DFT results

* dimer-reconstructed Si(100)-(2×1) surface with each dimer atom capped by one I, etch step (*Si)2(*SiI)SiI → the surface without it + SiI2(g) (SiI2 leaving, with its neighbour's I), surface unit cell of 1.18 nm²: r²SCAN+rVV10 (remark: includes the strain of a crowded layer; the saddle may be that of another motion) Si-I distance at the transition state (a bond that the reaction forms) 2.51 Å, Si-I distance at the transition state (a bond that the reaction breaks) 4.06 Å, Si-Si distance at the transition state (a bond that the reaction breaks, shortest of 3) 3.41 Å, Si-Si distance at the transition state (a bond that the reaction breaks, longest of 3) 4.72 Å, lower bound on the transition state's imaginary frequency 26 cm-1